First-principles data

Compound  Space group  Method  Result
MgCoCr4O8  F-43m  r2SCAN+U  magnetic moment 0.21 Bohr magnetons per atom
tetragonal potassium iridium germanide KIr₂Ge₂  No. 123  DFT (r2SCAN)  ΔE_f -0.37 eV/atom